[HSE06-D3(BJ)//r2SCAN+rVV10] clean Si(001)-2×1 with −1.5% in-plane biaxial strain, reaction GeH4(g) → GeH3* + H* (dissociative adsorption) at the two atoms of one dimer (bare Si and bare Si), A = 2.29 nm² per surface cell (remark: not checked against measurements): ΔE_ads before reaction (negative if bound) = -0.56 eV, energy change on going from the separated reactants to the product = -2.44 eV
[ωB97M-V//r2SCAN+rVV10 with a CCSD(T) cluster correction] hydroxylated α-cristobalite SiO2(101) with 4.9 single silanols per nm², reaction O-SiMe3* + N2O → O-SiMe2(OMe)* + N2 (oxidant's insertion; following O-H* + SiMe3(NMe2) → O-SiMe3* + HNMe2; the grafted Si is bonded to one O of the surface), A = 1.63 nm² per surface cell (remark: not checked against measurements): ΔE_ads before reaction (negative if bound) = -0.33 eV, ΔE_rxn from the separated reactants to the separated products = -3.63 eV, reaction energy excluding product desorption (separated reactants to adsorbed products) = -3.79 eV, ΔE_des of the gaseous product = 0.16 eV